Relaxed structures from a DFT study of interstitial Li at the Si core of the basal 90° Shockley partial in SiC (P63mc)

They can include metastable forms and reference structures, such as a clean host or a free molecule. Learned potentials proposed many of the starting structures, and made any amorphous part.

The defect in the dipole's cell (C448LiSi448, charge +2, net moment 1 μB), relaxed in r2SCAN:
897
Lattice="19.5527 -20.1928 -1.5565 17.7566 20.1928 1.5522 0 0 12.3107" pbc="T T T"
Si 8.975 -2.385 -0.185
C 8.89 -5.502 -0.063
C 17.576 -17.964 -0.01
Si 19.374 -17.341 -0.006
C 19.455 -15.449 -0.009
Si 15.944 -14.792 -0.011
Si 21.246 -14.824 -0.01
C 15.972 -12.904 -0.011
C 21.285 -12.922 -0.013
Si 14.209 -12.271 -0.011
Si 19.514 -12.289 -0.011
Si 24.855 -12.314 -0.02
C 14.206 -10.4 -0.012
C 19.522 -10.397 -0.011
C 24.867 -10.4 -0.014
Si 12.431 -9.786 -0.014
Si 17.743 -9.768 -0.011
Si 23.086 -9.761 -0.012
Si 28.436 -9.768 -0.016
C 12.412 -7.914 -0.019
C 17.72 -7.875 -0.01
C 23.078 -7.846 -0.01
C 28.445 -7.835 -0.01
Si 8.884 -7.349 -0.036
Si 14.171 -7.281 -0.013
Si 19.487 -7.25 -0.01
Si 24.86 -7.209 -0.01
Si 30.239 -7.214 -0.017
C 14.13 -5.405 -0.009
C 19.432 -5.358 -0.009
C 24.832 -5.287 -0.005
C 30.264 -5.292 -0.021
Si 10.645 -4.885 -0.02
Si 5.41 -4.81 -0.021
Si 15.872 -4.749 -0.008
Si 21.193 -4.73 -0.019
Si 32.087 -4.695 -0.011
Si 26.628 -4.64 0.025
C 10.654 -3.054 -0.009
C 5.491 -2.925 -0.018
C 15.774 -2.857 -0.001
C 21.064 -2.831 -0.032
C 32.164 -2.786 -0.015
Si 13.986 -2.253 0.002
Si 3.791 -2.237 0.012
Si 19.244 -2.203 -0.014
Si 24.694 -2.164 -0.036
Si 30.384 -2.115 -0.03
C 13.787 -0.366 0.027
C 19.064 -0.316 -0.004
C 36.003 -0.303 0.002
C 26.581 -2.695 0.079
C 4.055 -0.345 0.073
Si 5.934 0.244 0.124
Si 11.991 0.23 0.071
Si 27.212 0.557 0.328
Si 9.406 0.205 1.201
C 8.073 -3.026 1.362
Si 25.162 0.613 1.394
C 8.97 2.096 1.413
C 20.231 -17.98 1.535
C 22.121 -15.466 1.53
C 16.806 -15.432 1.529
Si 23.922 -14.853 1.522
Si 18.588 -14.807 1.529
C 13.327 -12.882 1.529
C 18.624 -12.913 1.528
C 23.955 -12.94 1.521
Si 16.858 -12.281 1.527
Si 22.181 -12.298 1.526
C 11.551 -10.407 1.526
C 16.86 -10.399 1.527
C 22.193 -10.396 1.527
C 27.542 -10.411 1.522
Si 9.774 -9.802 1.523
Si 15.085 -9.775 1.527
Si 20.41 -9.766 1.528
Si 25.763 -9.762 1.525
C 9.766 -7.94 1.511
C 15.063 -7.893 1.525
C 20.392 -7.864 1.529
C 25.765 -7.835 1.529
Si 11.53 -7.322 1.525
Si 16.823 -7.259 1.528
Si 22.167 -7.235 1.529
Si 27.553 -7.201 1.533
C 6.258 -5.454 1.516
C 11.51 -5.462 1.529
C 16.772 -5.373 1.531
C 22.118 -5.329 1.531
C 27.562 -5.274 1.544
Si 8.03 -4.874 1.457
Si 13.241 -4.786 1.529
Si 18.522 -4.733 1.531
Si 23.895 -4.695 1.532
Si 29.391 -4.669 1.531
C 2.889 -2.87 1.542
C 13.168 -2.895 1.541
C 18.411 -2.836 1.533
C 23.783 -2.789 1.533
C 29.457 -2.765 1.532
Si 6.374 -2.357 1.526
Si 11.395 -2.31 1.525
Si 21.836 -2.261 1.533
Si 16.603 -2.218 1.541
Si 33.116 -2.179 1.53
Li 23.54 -0.911 1.524
C 21.71 -0.308 1.532
C 33.337 -0.282 1.514
Si 19.887 0.33 1.54
Si 35.16 0.34 1.533
Si 29.935 0.403 1.507
C 14.385 2.178 1.55
C 19.731 2.218 1.541
C 24.922 2.423 1.548
Si 5.184 2.796 1.545
Si 10.754 2.757 1.515
Si 16.153 2.823 1.545
Si 21.463 2.881 1.537
Si 31.867 2.901 1.541
C 5.25 4.697 1.536
C 10.69 4.66 1.53
C 16.071 4.712 1.542
C 21.399 4.755 1.543
C 31.923 4.781 1.544
Si 7.059 5.306 1.508
Si 12.471 5.315 1.539
Si 17.838 5.358 1.542
Si 23.147 5.416 1.549
Si 28.434 5.472 1.546
C 7.079 7.229 1.527
C 12.446 7.226 1.54
C 17.801 7.251 1.543
C 23.121 7.288 1.546
C 28.43 7.329 1.543
Si 10.657 7.851 1.538
Si 16.014 7.87 1.543
Si 21.342 7.894 1.543
Si 26.654 7.925 1.547
C 10.661 9.77 1.542
C 16.009 9.765 1.544
C 21.33 9.768 1.542
C 26.646 9.781 1.538
Si 14.232 10.4 1.544
Si 19.559 10.399 1.543
Si 24.869 10.389 1.539
C 14.254 12.308 1.547
C 19.573 12.288 1.545
C 24.867 12.254 1.535
Si 16.043 12.929 1.547
Si 21.349 12.902 1.542
C 21.39 14.782 1.544
Si 27.673 -2.109 1.595
C 11.157 -0.42 1.592
C 1.344 -0.317 1.554
C 16.396 -0.332 1.558
Si 3.154 0.303 1.569
Si 14.569 0.286 1.583
C 3.354 2.194 1.552
C 30.088 2.289 1.554
Si 26.676 3.025 1.582
C 26.672 4.863 1.57
C 16.097 14.824 1.551
Si 17.895 15.45 1.551
C 18.004 17.347 1.557
Si 16.258 17.993 1.555
C 28.169 -0.244 1.704
C 6.746 -0.522 1.759
C 8.278 -0.526 2.471
Si 8.809 -2.356 2.905
Si 8.883 -7.336 3.045
C 8.879 -5.477 3.02
Si 10.618 -4.829 3.049
C 30.767 -0.252 3.035
C 24.457 -0.225 3.003
Si 7.944 2.718 2.972
C 7.956 4.641 3.026
C 17.573 -17.964 3.068
Si 19.371 -17.34 3.071
C 19.453 -15.448 3.068
Si 15.953 -14.781 3.069
Si 21.244 -14.823 3.067
C 15.976 -12.899 3.068
C 21.283 -12.921 3.065
Si 14.211 -12.273 3.069
Si 19.513 -12.289 3.067
Si 24.857 -12.316 3.058
C 14.208 -10.403 3.067
C 19.521 -10.397 3.067
C 24.869 -10.401 3.063
Si 12.434 -9.79 3.064
Si 17.742 -9.769 3.067
Si 23.087 -9.762 3.066
Si 28.436 -9.767 3.064
C 12.419 -7.924 3.059
C 17.719 -7.877 3.067
C 23.079 -7.847 3.067
C 28.445 -7.835 3.074
Si 14.173 -7.282 3.063
Si 19.486 -7.251 3.069
Si 24.862 -7.211 3.068
Si 30.239 -7.215 3.075
C 14.133 -5.406 3.064
C 19.43 -5.36 3.071
C 24.836 -5.29 3.068
C 30.265 -5.293 3.084
Si 5.411 -4.816 3.065
Si 15.872 -4.747 3.07
Si 21.191 -4.732 3.079
Si 32.091 -4.703 3.075
Si 26.634 -4.642 3.075
C 5.497 -2.939 3.073
C 10.576 -2.935 3.056
C 15.77 -2.853 3.078
C 21.058 -2.837 3.091
C 32.178 -2.799 3.081
C 26.597 -2.697 3.08
Si 3.787 -2.247 3.081
Si 13.977 -2.247 3.085
Si 19.241 -2.204 3.081
Si 24.734 -2.165 3.086
Si 30.406 -2.136 3.076
C 13.702 -0.365 3.139
C 3.973 -0.349 3.111
C 19.054 -0.318 3.074
C 35.998 -0.302 3.078
Si 5.768 0.241 3.147
Si 0.507 0.322 3.095
Si 17.244 0.313 3.085
Si 22.517 0.411 3.099
Si 32.563 0.376 3.067
C 6.07 2.131 3.068
C 11.665 2.12 3.086
C 17.074 2.204 3.081
C 22.356 2.268 3.083
C 32.704 2.259 3.082
C 27.527 2.381 3.136
Si 2.491 2.83 3.094
Si 13.454 2.783 3.089
Si 18.824 2.847 3.079
Si 34.491 2.875 3.08
Si 24.076 2.952 3.102
Si 29.286 3.004 3.082
C 13.38 4.681 3.08
C 18.744 4.731 3.08
C 24.034 4.811 3.1
C 29.301 4.848 3.083
Si 9.761 5.277 3.065
Si 15.158 5.336 3.082
Si 20.499 5.382 3.082
Si 31.074 5.441 3.081
Si 25.786 5.459 3.106
C 9.76 7.207 3.075
C 15.125 7.238 3.082
C 20.465 7.265 3.082
C 25.772 7.317 3.09
Si 7.98 7.859 3.069
Si 13.335 7.859 3.081
Si 18.683 7.882 3.081
Si 23.995 7.912 3.085
Si 29.314 7.927 3.082
C 13.334 9.766 3.083
C 18.674 9.766 3.082
C 23.985 9.774 3.079
Si 11.556 10.414 3.081
Si 16.9 10.4 3.083
Si 22.212 10.395 3.081
C 11.571 12.341 3.085
C 16.921 12.298 3.085
C 22.218 12.273 3.08
Si 13.37 12.947 3.085
Si 18.702 12.919 3.085
Si 23.991 12.872 3.073
C 18.755 14.809 3.088
C 13.413 14.851 3.087
Si 20.541 15.429 3.085
Si 15.225 15.465 3.088
C 15.325 17.368 3.091
Si 18.913 17.979 3.096
Si 11.82 0.221 3.187
Si 27.821 0.581 3.355
Si 8.341 0.214 4.293
C 8.058 -3.005 4.496
Si 30.039 0.546 4.532
C 8.798 2.082 4.503
C 20.231 -17.978 4.608
C 22.12 -15.464 4.604
C 16.805 -15.434 4.608
Si 23.922 -14.851 4.597
Si 18.588 -14.808 4.608
C 13.324 -12.888 4.608
C 18.624 -12.913 4.606
C 23.955 -12.939 4.597
Si 16.859 -12.281 4.608
Si 22.181 -12.298 4.603
C 11.551 -10.408 4.603
C 16.86 -10.398 4.607
C 22.193 -10.395 4.604
C 27.541 -10.412 4.6
Si 9.775 -9.803 4.598
Si 15.085 -9.773 4.605
Si 20.411 -9.765 4.606
Si 25.763 -9.761 4.603
C 9.767 -7.942 4.584
C 15.062 -7.891 4.604
C 20.394 -7.862 4.607
C 25.763 -7.833 4.607
Si 11.529 -7.319 4.589
Si 16.823 -7.258 4.606
Si 22.171 -7.233 4.608
Si 27.548 -7.191 4.613
C 6.258 -5.46 4.597
C 11.508 -5.456 4.582
C 16.771 -5.372 4.609
C 22.128 -5.33 4.61
C 27.54 -5.251 4.626
Si 8.021 -4.865 4.556
Si 13.247 -4.797 4.603
Si 18.521 -4.732 4.612
Si 23.906 -4.684 4.61
Si 29.347 -4.624 4.612
C 2.892 -2.864 4.622
C 13.182 -2.917 4.613
C 18.406 -2.837 4.618
C 23.817 -2.772 4.604
C 29.346 -2.643 4.612
Si 11.414 -2.363 4.626
Si 6.378 -2.297 4.609
Si 16.604 -2.218 4.619
Si 21.95 -2.179 4.606
Si 33.131 -2.18 4.613
C 1.359 -0.317 4.643
C 16.409 -0.331 4.623
C 21.696 -0.295 4.593
C 33.354 -0.283 4.611
Si 14.594 0.288 4.64
Si 19.883 0.332 4.609
Si 35.166 0.339 4.62
Si 25.145 0.408 4.602
C 3.369 2.189 4.636
C 14.401 2.181 4.623
C 19.724 2.222 4.617
C 24.967 2.291 4.628
C 30.124 2.379 4.626
Si 10.684 2.684 4.599
Si 5.205 2.781 4.628
Si 16.161 2.826 4.621
Si 21.457 2.882 4.625
Si 31.898 2.94 4.623
C 10.657 4.619 4.61
C 5.257 4.687 4.616
C 16.075 4.714 4.619
C 21.396 4.758 4.622
C 26.668 4.838 4.646
C 31.936 4.805 4.622
Si 7.066 5.292 4.588
Si 12.453 5.295 4.616
Si 17.84 5.359 4.62
Si 23.141 5.428 4.628
Si 28.431 5.456 4.632
C 7.082 7.221 4.604
C 12.438 7.215 4.618
C 17.802 7.252 4.62
C 23.117 7.296 4.624
C 28.429 7.318 4.623
Si 10.655 7.851 4.614
Si 16.015 7.871 4.62
Si 21.34 7.897 4.622
Si 26.654 7.923 4.626
C 10.66 9.771 4.619
C 16.009 9.766 4.621
C 21.329 9.77 4.62
C 26.646 9.778 4.615
Si 14.232 10.403 4.621
Si 19.558 10.399 4.621
Si 24.87 10.39 4.617
C 14.253 12.311 4.623
C 19.572 12.288 4.623
C 24.868 12.258 4.612
Si 16.043 12.93 4.624
Si 21.348 12.901 4.62
C 16.097 14.826 4.626
C 21.39 14.78 4.622
Si 17.895 15.451 4.627
C 18.003 17.35 4.634
Si 16.255 17.994 4.632
Si 27.421 -2.083 4.674
C 6.595 -0.402 4.689
Si 3.182 0.298 4.668
Si 26.675 2.988 4.678
C 11.026 -0.533 4.836
C 26.97 -0.224 4.777
C 9.484 -0.553 5.513
Si 8.974 -2.385 5.97
C 17.58 -17.965 6.144
Si 19.376 -17.341 6.148
C 19.456 -15.449 6.146
Si 15.944 -14.792 6.147
Si 21.247 -14.824 6.145
C 15.972 -12.904 6.145
C 21.285 -12.921 6.143
Si 14.209 -12.271 6.145
Si 19.515 -12.289 6.144
Si 24.855 -12.314 6.136
C 14.206 -10.4 6.143
C 19.522 -10.396 6.144
C 24.868 -10.4 6.141
Si 12.431 -9.786 6.141
Si 17.744 -9.766 6.144
Si 23.086 -9.761 6.144
Si 28.436 -9.768 6.14
C 12.412 -7.914 6.136
C 17.722 -7.873 6.145
C 23.079 -7.847 6.146
C 28.445 -7.835 6.147
Si 8.884 -7.349 6.12
Si 14.171 -7.281 6.143
Si 19.49 -7.245 6.146
Si 24.861 -7.207 6.147
Si 30.239 -7.215 6.14
C 8.89 -5.502 6.092
C 14.13 -5.405 6.146
C 19.438 -5.352 6.147
C 30.265 -5.293 6.137
Si 10.644 -4.885 6.136
Si 5.41 -4.81 6.134
Si 15.872 -4.749 6.149
Si 21.201 -4.712 6.148
Si 32.088 -4.697 6.146
C 10.653 -3.055 6.146
C 5.491 -2.925 6.137
C 21.09 -2.812 6.143
C 32.168 -2.787 6.143
Si 30.386 -2.126 6.136
C 24.266 -0.261 6.094
C 30.648 -0.227 6.099
Si 22.504 0.358 6.133
Si 32.523 0.376 6.139
C 11.691 2.122 6.142
C 22.354 2.248 6.15
Si 7.955 2.722 6.091
C 7.96 4.645 6.126
Si 9.761 5.281 6.144
Si 7.98 7.859 6.146
C 24.835 -5.288 6.152
Si 26.625 -4.627 6.184
C 15.773 -2.857 6.157
C 26.577 -2.68 6.238
Si 13.986 -2.253 6.159
Si 3.792 -2.237 6.167
Si 19.263 -2.2 6.15
Si 24.657 -2.124 6.17
C 13.787 -0.366 6.182
C 4.055 -0.345 6.227
C 19.058 -0.314 6.154
C 36.009 -0.304 6.152
Si 11.991 0.23 6.226
Si 0.503 0.323 6.169
Si 17.238 0.312 6.167
C 6.101 2.141 6.184
C 17.071 2.204 6.162
C 32.698 2.257 6.159
C 27.518 2.363 6.227
Si 2.488 2.834 6.168
Si 13.466 2.795 6.153
Si 18.823 2.845 6.16
Si 24.069 2.944 6.156
Si 34.489 2.872 6.162
Si 29.269 2.96 6.19
C 13.384 4.688 6.155
C 18.744 4.73 6.159
C 24.033 4.806 6.157
C 29.296 4.823 6.17
Si 15.161 5.339 6.156
Si 20.499 5.38 6.162
Si 31.067 5.432 6.164
Si 25.785 5.452 6.18
C 9.761 7.209 6.152
C 15.126 7.24 6.158
C 20.465 7.265 6.161
C 25.772 7.314 6.165
Si 13.336 7.858 6.156
Si 18.683 7.881 6.16
Si 23.995 7.911 6.162
Si 29.313 7.926 6.16
C 13.336 9.764 6.158
C 18.674 9.766 6.16
C 23.986 9.773 6.157
Si 11.558 10.409 6.159
Si 16.9 10.4 6.16
Si 22.212 10.395 6.158
C 11.577 12.33 6.163
C 16.92 12.298 6.162
C 22.218 12.272 6.158
Si 13.373 12.944 6.164
Si 18.702 12.92 6.162
Si 23.992 12.869 6.153
C 13.419 14.848 6.168
C 18.755 14.81 6.165
Si 20.542 15.431 6.164
Si 15.229 15.464 6.167
C 15.334 17.365 6.171
Si 18.915 17.98 6.176
Si 5.934 0.244 6.279
Si 27.194 0.553 6.534
Si 9.406 0.205 7.357
C 8.072 -3.026 7.518
Si 8.03 -4.874 7.612
Si 25.09 0.54 7.561
C 8.97 2.096 7.568
C 20.233 -17.98 7.69
C 22.121 -15.466 7.685
C 16.809 -15.432 7.684
Si 23.923 -14.853 7.677
Si 18.589 -14.807 7.684
C 13.328 -12.88 7.684
C 18.625 -12.912 7.683
C 23.955 -12.94 7.677
Si 16.86 -12.279 7.683
Si 22.181 -12.298 7.681
C 11.551 -10.407 7.681
C 16.861 -10.397 7.682
C 22.193 -10.396 7.682
C 27.542 -10.411 7.678
Si 9.774 -9.802 7.678
Si 15.086 -9.774 7.682
Si 20.41 -9.765 7.683
Si 25.763 -9.761 7.68
C 9.766 -7.94 7.666
C 15.064 -7.892 7.681
C 20.393 -7.863 7.684
C 25.765 -7.835 7.684
Si 11.53 -7.322 7.681
Si 16.824 -7.257 7.684
Si 22.169 -7.231 7.684
Si 27.553 -7.196 7.689
C 6.257 -5.454 7.671
C 11.509 -5.462 7.684
C 16.773 -5.371 7.686
C 22.122 -5.332 7.685
C 27.561 -5.27 7.7
Si 13.241 -4.785 7.684
Si 18.525 -4.729 7.686
Si 23.895 -4.683 7.687
Si 29.39 -4.664 7.69
C 2.889 -2.87 7.697
C 13.167 -2.895 7.696
C 18.415 -2.834 7.689
C 23.784 -2.782 7.686
C 29.459 -2.762 7.692
Si 6.373 -2.357 7.682
Si 11.395 -2.309 7.681
Si 16.607 -2.217 7.696
Si 21.943 -2.178 7.685
Si 33.125 -2.179 7.687
C 11.157 -0.42 7.747
C 1.344 -0.317 7.708
C 16.394 -0.331 7.713
C 21.707 -0.294 7.68
C 33.365 -0.284 7.665
Si 3.155 0.303 7.724
Si 14.569 0.286 7.738
Si 19.896 0.331 7.692
Si 35.171 0.338 7.685
Si 29.939 0.4 7.696
C 3.354 2.194 7.707
C 14.385 2.178 7.705
C 19.73 2.221 7.695
C 30.088 2.29 7.716
C 24.918 2.386 7.705
Si 5.184 2.796 7.7
Si 10.754 2.757 7.67
Si 16.153 2.823 7.7
Si 21.469 2.872 7.694
Si 31.866 2.9 7.706
C 5.25 4.697 7.691
C 10.69 4.66 7.686
C 16.07 4.713 7.697
C 21.4 4.752 7.699
C 31.924 4.781 7.7
C 26.668 4.853 7.727
Si 7.059 5.306 7.664
Si 12.471 5.315 7.694
Si 17.837 5.358 7.697
Si 23.148 5.412 7.705
Si 28.429 5.467 7.705
C 7.079 7.229 7.682
C 12.446 7.226 7.696
C 17.8 7.251 7.698
C 23.121 7.286 7.701
C 28.428 7.326 7.698
Si 10.657 7.851 7.693
Si 16.014 7.87 7.698
Si 21.343 7.893 7.699
Si 26.653 7.924 7.702
C 10.661 9.771 7.697
C 16.009 9.765 7.699
C 21.331 9.768 7.697
C 26.646 9.78 7.693
Si 14.232 10.4 7.699
Si 19.559 10.399 7.699
Si 24.869 10.389 7.695
C 14.254 12.308 7.702
C 19.573 12.288 7.7
C 24.867 12.254 7.69
Si 16.043 12.928 7.702
Si 21.349 12.901 7.697
C 16.098 14.824 7.705
C 21.39 14.782 7.699
Si 17.895 15.449 7.705
C 18.005 17.347 7.712
Si 16.26 17.993 7.71
Si 27.67 -2.098 7.76
Si 26.665 3.005 7.758
C 6.746 -0.521 7.914
C 28.167 -0.239 7.888
C 8.278 -0.526 8.627
Si 8.808 -2.356 9.061
Si 7.944 2.718 9.127
C 17.577 -17.964 9.224
Si 19.371 -17.34 9.226
C 19.454 -15.448 9.223
Si 15.955 -14.778 9.223
Si 21.244 -14.823 9.222
C 15.979 -12.896 9.223
C 21.284 -12.921 9.22
Si 14.212 -12.272 9.223
Si 19.514 -12.289 9.222
Si 24.857 -12.316 9.213
C 14.208 -10.402 9.222
C 19.521 -10.396 9.222
C 24.869 -10.401 9.219
Si 12.434 -9.79 9.219
Si 17.743 -9.767 9.222
Si 23.087 -9.762 9.221
Si 28.436 -9.767 9.219
C 12.419 -7.924 9.214
C 17.721 -7.874 9.223
C 23.079 -7.848 9.222
C 28.445 -7.834 9.228
Si 8.883 -7.336 9.2
Si 14.173 -7.282 9.218
Si 19.489 -7.245 9.223
Si 24.862 -7.209 9.222
Si 30.239 -7.213 9.231
C 8.879 -5.477 9.175
C 14.133 -5.406 9.219
C 19.436 -5.353 9.225
C 24.836 -5.293 9.222
C 30.266 -5.292 9.24
Si 5.41 -4.816 9.22
Si 10.618 -4.829 9.204
Si 15.872 -4.747 9.225
Si 21.199 -4.714 9.222
Si 32.094 -4.702 9.231
Si 26.627 -4.63 9.228
C 5.497 -2.939 9.229
C 10.575 -2.935 9.211
C 15.769 -2.854 9.231
C 21.085 -2.817 9.223
C 32.186 -2.804 9.237
C 26.579 -2.69 9.229
Si 3.786 -2.247 9.237
Si 13.977 -2.247 9.239
Si 19.261 -2.201 9.226
Si 24.692 -2.124 9.189
Si 30.422 -2.116 9.228
C 19.053 -0.316 9.224
C 36.002 -0.302 9.235
C 24.42 -0.239 9.153
C 30.826 -0.25 9.178
Si 17.246 0.313 9.239
Si 22.559 0.365 9.195
Si 32.573 0.363 9.215
C 6.069 2.131 9.223
C 11.664 2.12 9.241
C 17.074 2.204 9.236
C 22.36 2.248 9.235
C 32.715 2.255 9.234
Si 2.491 2.831 9.249
Si 13.454 2.783 9.245
Si 18.824 2.847 9.232
Si 34.493 2.874 9.235
Si 29.284 3.007 9.25
C 7.956 4.641 9.181
C 13.379 4.681 9.236
C 18.744 4.731 9.235
C 29.303 4.855 9.238
Si 9.761 5.277 9.22
Si 15.158 5.336 9.237
Si 20.499 5.38 9.235
Si 31.075 5.443 9.239
C 9.76 7.207 9.23
C 15.125 7.239 9.237
C 20.465 7.265 9.237
C 25.772 7.317 9.245
Si 7.98 7.859 9.225
Si 13.335 7.859 9.237
Si 18.684 7.881 9.236
Si 23.995 7.912 9.239
Si 29.314 7.926 9.237
C 13.335 9.766 9.238
C 18.674 9.766 9.237
C 23.985 9.774 9.234
Si 11.556 10.414 9.237
Si 16.9 10.4 9.238
Si 22.212 10.395 9.236
C 11.572 12.341 9.241
C 16.921 12.298 9.24
C 22.218 12.273 9.236
Si 13.371 12.947 9.24
Si 18.702 12.919 9.24
Si 23.991 12.872 9.229
C 13.415 14.85 9.242
C 18.755 14.809 9.243
Si 20.541 15.429 9.24
Si 15.227 15.464 9.244
C 15.331 17.365 9.246
C 13.702 -0.365 9.295
C 3.972 -0.349 9.267
Si 5.767 0.241 9.302
Si 11.82 0.221 9.343
Si 0.508 0.322 9.251
C 27.532 2.38 9.299
Si 24.073 2.938 9.253
C 24.034 4.804 9.254
Si 25.784 5.456 9.26
Si 18.914 17.979 9.252
Si 27.886 0.572 9.593
Si 8.34 0.214 10.449
Si 29.98 0.544 10.63
C 9.767 -7.942 10.739
Si 11.529 -7.319 10.744
C 11.508 -5.456 10.737
Si 8.021 -4.865 10.711
C 8.058 -3.005 10.651
C 23.815 -2.772 10.742
C 21.699 -0.296 10.725
Si 25.134 0.397 10.74
C 8.798 2.082 10.658
Si 7.066 5.292 10.743
C 20.23 -17.978 10.765
Si 22.04 -17.359 10.768
C 22.12 -15.464 10.76
C 16.806 -15.434 10.763
Si 23.922 -14.851 10.752
Si 18.588 -14.808 10.763
C 13.326 -12.886 10.762
C 18.624 -12.913 10.762
C 23.955 -12.939 10.752
Si 16.86 -12.28 10.762
Si 22.181 -12.298 10.758
C 11.552 -10.406 10.758
C 16.861 -10.397 10.762
C 22.193 -10.395 10.76
C 27.541 -10.412 10.755
Si 9.775 -9.802 10.753
Si 15.086 -9.773 10.76
Si 20.41 -9.765 10.76
Si 25.763 -9.76 10.758
C 15.062 -7.89 10.759
C 20.394 -7.862 10.762
C 25.763 -7.832 10.762
Si 16.823 -7.258 10.761
Si 22.171 -7.233 10.76
Si 27.548 -7.19 10.766
C 6.258 -5.46 10.753
C 16.771 -5.372 10.763
C 22.128 -5.33 10.76
C 27.539 -5.249 10.777
Si 13.247 -4.797 10.758
Si 18.522 -4.731 10.762
Si 23.905 -4.684 10.755
Si 29.345 -4.615 10.764
C 2.891 -2.864 10.778
C 13.182 -2.917 10.768
C 18.407 -2.836 10.762
C 29.342 -2.632 10.76
Si 11.414 -2.363 10.781
Si 6.377 -2.297 10.765
Si 16.605 -2.218 10.769
Si 21.95 -2.178 10.752
Si 33.134 -2.178 10.767
Si 27.402 -2.073 10.815
C 6.595 -0.402 10.844
C 1.357 -0.317 10.8
C 16.41 -0.331 10.778
C 33.364 -0.284 10.768
Si 3.181 0.298 10.825
Si 14.595 0.288 10.795
Si 19.887 0.331 10.751
Si 35.165 0.339 10.776
C 3.368 2.189 10.791
C 14.401 2.18 10.778
C 19.724 2.221 10.77
C 24.965 2.288 10.786
C 30.148 2.392 10.776
Si 10.684 2.684 10.754
Si 5.204 2.781 10.784
Si 16.161 2.826 10.775
Si 21.458 2.878 10.764
Si 31.901 2.942 10.773
Si 26.674 2.988 10.821
C 10.657 4.619 10.765
C 5.257 4.687 10.771
C 16.075 4.714 10.774
C 21.396 4.756 10.774
C 26.666 4.841 10.801
C 31.944 4.811 10.775
Si 12.453 5.295 10.771
Si 17.84 5.359 10.774
Si 23.14 5.427 10.778
Si 28.431 5.458 10.785
C 7.082 7.221 10.76
C 12.438 7.215 10.773
C 17.802 7.252 10.775
C 23.117 7.296 10.778
C 28.428 7.321 10.778
Si 10.655 7.851 10.77
Si 16.015 7.871 10.775
Si 21.34 7.897 10.776
Si 26.654 7.924 10.78
C 10.66 9.771 10.774
C 16.01 9.765 10.776
C 21.329 9.77 10.775
C 26.645 9.779 10.77
Si 14.232 10.402 10.776
Si 19.558 10.399 10.776
Si 24.87 10.391 10.772
C 14.254 12.311 10.779
C 19.572 12.288 10.778
C 24.868 12.258 10.767
Si 16.044 12.929 10.779
Si 21.348 12.901 10.776
C 16.098 14.825 10.782
C 21.389 14.781 10.777
Si 17.895 15.451 10.783
C 18.005 17.349 10.789
Si 16.258 17.993 10.788
C 26.902 -0.236 10.942
C 11.026 -0.533 10.991
C 9.484 -0.553 11.668
C 30.647 -0.219 12.235
Si 22.474 0.39 12.243
Si 7.955 2.722 12.246
C 24.263 -0.246 12.257
Si 0.5 0.324 12.328
Si 17.238 0.313 12.321
Si 32.503 0.374 12.279
C 6.1 2.141 12.34
C 11.691 2.122 12.297
C 17.072 2.203 12.317
C 22.349 2.261 12.305
C 32.701 2.257 12.312
Si 13.466 2.795 12.308
Si 18.824 2.844 12.312
Si 34.488 2.871 12.314
Si 24.069 2.954 12.299
Si 29.283 2.963 12.323
C 7.96 4.645 12.281
C 13.384 4.688 12.311
C 18.744 4.729 12.314
C 24.031 4.812 12.31
C 29.299 4.828 12.323
Si 9.761 5.281 12.3
Si 15.161 5.339 12.311
Si 20.499 5.38 12.313
Si 31.071 5.434 12.314
Si 25.785 5.458 12.33
C 9.761 7.209 12.307
C 15.126 7.24 12.313
C 20.466 7.265 12.315
C 25.772 7.317 12.321
Si 7.98 7.859 12.302
Si 13.336 7.858 12.311
Si 18.683 7.881 12.315
Si 23.995 7.912 12.316
Si 29.315 7.928 12.314
C 13.336 9.764 12.314
C 18.674 9.766 12.315
C 23.985 9.774 12.312
Si 11.558 10.41 12.314
Si 16.9 10.4 12.316
Si 22.212 10.395 12.313
C 11.577 12.33 12.318
C 16.92 12.298 12.318
C 22.218 12.272 12.313
Si 13.373 12.944 12.32
Si 18.702 12.92 12.318
Si 23.992 12.869 12.308
C 13.42 14.846 12.324
C 18.755 14.81 12.321
Si 20.541 15.431 12.319
Si 15.23 15.463 12.322
C 15.337 17.363 12.327
Si 18.915 17.98 12.332
C 27.528 2.371 12.371
